Formula & Space group & Method & Remark & Result \\
\hline
amorphous SiO$_{2}$/HfO$_{2}$ with a mixed-oxide dipole layer (75% Nb, 25% Ac) & - & r2SCAN meta-GGA & a learned potential made the glass & threshold voltage shift ΔV$_{th}$ -0.181 V; increase in total thickness (Δd) 3.36 Å; per-cation energy referenced to the corresponding crystalline oxide -0.333 eV \\
Pb3V2O8 & R-3m & G0W0@r²SCAN (with r²SCAN's spin-orbit coupling added) & - & calculated spin-orbit-corrected G0W0 minimum direct gap 4.44 eV; calculated E$_{g}$,dir − E$_{g}$ (G0W0+SOC) 0.18 eV \\
MnTe (10$\bar{1}$0) (P6$_{3}$/mmc)/ZrSiO$_{4}$ (100) (I4$_{1}$/amd) interface & - & r²SCAN+rVV10 with HSE06 band edges & - & valence band offset (MnTe relative to ZrSiO$_{4}$) 4.37 eV; conduction band offset (MnTe relative to ZrSiO$_{4}$) -1.05 eV \\
R-3m Ca2PI(10-14) on F-43m InP(110) & - & r²SCAN+rVV10 with HSE06 band edges & - & valence band offset (Ca$_{2}$PI relative to InP) -0.315 eV; conduction band offset (Ca$_{2}$PI relative to InP) 0.628 eV \\
LaCuO$_{2}$ (11$\bar{2}$0) (R$\bar{3}$m) deposited on TlI (001) (Cmcm), fit 2 & - & r²SCAN+rVV10 & - & ideal work of separation (W$_{sep}$) 0.646 J m⁻²; d$_{min}$ (film–substrate) 2.49 Å; potential step due to the interface dipole -1.09 eV \\
1L-WSi$_{2}$N$_{4}$/1L-ZrNBr & - & r²SCAN+rVV10 & - & areal binding energy 17.4 meV/Å²; interlayer spacing 3.37 Å; interface dipole barrier -0.0287 eV \\
P21/c PrCuS2(001) on I-42d CuAlS2(101) & - & r²SCAN+rVV10 & - & ideal work of separation (W$_{sep}$) 0.922 J m⁻²; d$_{min}$ (film–substrate) 2.23 Å; potential step due to the interface dipole -0.552 eV \\
P-1 Bi4O7(010) on R-3m NaHoS2(0001) & - & r²SCAN+rVV10 & - & ideal work of separation (W$_{sep}$) 1.44 J m⁻²; d$_{min}$ (film–substrate) 2.43 Å; potential step due to the interface dipole 1.21 eV \\
Al (100) (Fm$\bar{3}$m) contact on CaSnF$_{6}$ (01$\bar{1}$2) (R$\bar{3}$) & - & r²SCAN+rVV10 with HSE06 band edges & this method failed a lab check: a barrier's change between two metals on one substrate & Schottky barrier to the conduction band 0.509 eV; Schottky barrier to the valence band 7.46 eV \\
LaCu$_{2}$ (10$\bar{1}$1) (P6/mmm) deposited on CaSb$_{2}$O$_{6}$ (10$\bar{1}$2) (P$\bar{3}$1m) & - & r²SCAN+rVV10 & this method failed a lab check: work of separation & ideal work of separation (W$_{sep}$) 3.27 J m⁻² \\
TiN(001) on HfO2(−111) (baddeleyite structure) & - & r²SCAN+rVV10 & - & interfacial separation 1.82 Å \\
HgCdTe$_{2}$ (001) (P$\bar{4}$m2) [zincblende (100)] deposited on MgO (100) (Fm$\bar{3}$m) & - & r²SCAN+rVV10 & - & ideal work of separation (W$_{sep}$) 0.284 J m⁻²; d$_{min}$ (film–substrate) 3.25 Å; potential step due to the interface dipole 0.259 eV \\
NbB$_{2}$ (10$\bar{1}$1) (P6/mmm) deposited on Lu$_{2}$O$_{3}$ (110) (Ia$\bar{3}$) & - & r²SCAN+rVV10 & - & d$_{min}$ (film–substrate) 1.47 Å; potential step due to the interface dipole 1.88 eV \\
Pd$_{3}$S (001) (Cmcm) deposited on Ir (110) (Fm$\bar{3}$m), fit 3 & - & r²SCAN+rVV10 & - & ideal work of separation (W$_{sep}$) 3.74 J m⁻²; d$_{min}$ (film–substrate) 2.32 Å; ΔΦ (Pd$_{3}$S relative to Ir) -0.104 eV \\
GaS on GeSe & - & HSE06 with r²SCAN's spin-orbit shift & - & calculated band gap of GeSe 1.82 eV; calculated band gap of GaS 3.30 eV \\
TaN (10$\bar{1}$0) (P$\bar{6}$m2) deposited on C (0001) (P6$_{3}$/mmc) & - & r²SCAN+rVV10 & - & ideal work of separation (W$_{sep}$) 0.450 J m⁻²; d$_{min}$ (film–substrate) 3.39 Å; ΔΦ (TaN relative to C) 1.13 eV \\